First-principles data

## Al$_{2}$Ga$_{5}$SbAs$_{6}$ (R3m), at 2 GPa
DFT (PBEsol) results
unit-cell edge length a: 4.018 angstrom
c: 69.01 angstrom
theoretical density: 5.028 g/cc
average nearest-neighbor distance ⟨d$_{NN}$⟩: 2.444 angstrom
min. As–1NN distance: 2.430 angstrom
longest As–neighbour distance in the first coordination sphere: 2.451 angstrom

## AlIn$_{3}$Fe$_{6}$Pr (R$\bar{3}$c)
DFT (PBE) results
average volume per atom: 19 Å³ per atom